With r2SCAN, we obtain for Ba(NO<sub>2</sub>)<sub>2</sub>·H<sub>2</sub>O (space group P6<sub>5</sub>) an electron density of states mass of 4.2 m_e, an effective density of conduction states at 300 K of 2.2e+20 per cm³, a distance to the next conduction band of 0.00 eV, a hole mass of 33 m_e, a hole density of states mass of 26 m_e and an effective density of valence states at 300 K of 3.3e+21 per cm³.
Calculations on VCo<sub>4</sub>Ga<sub>5</sub> (space group P4/mmm) with r2SCAN yield a states at the Fermi level of 0.24 per eV per atom.
Calculations on NiPd<sub>2</sub>Pt<sub>2</sub> (space group R-3m) with r2SCAN yield a reflectance (450 nm) of 66 %, a reflectance (550 nm) of 69 %, a reflectance (633 nm) of 72 % and a reflectance (650 nm) of 73 %.
With r2SCAN, we obtain for Li<sub>2</sub>PbTa<sub>2</sub>O<sub>7</sub> (space group I4/mmm) a nearest neighbours (Ta–O) of 1.87 Å, a nearest neighbours (Li–O) of 2.06 Å and a nearest neighbours (Pb–O) of 2.79 Å.